Pd4Au4Ge (space group I4/mmm) / DFT-PBEsol / average DOS within approximately ±0.2 eV of the Fermi level 0.407 states/eV per atom / polycrystalline shear modulus in the Voigt-Reuss-Hill approximation 38.39 GPa / VRH Young's modulus 107.3 GPa / C11 270.5 GPa / C12 121.7 GPa / C13 150.7 GPa